Computed values

At the DFT-r2SCAN level, Ba3PbCl4F4 (P4mm) shows an energy of formation of -3.23 eV/atom.
According to r²SCAN+rVV10, ScSbS$_4$ (P-1, triclinic) has a shear modulus of 15 GPa and a Young's modulus of 37 GPa.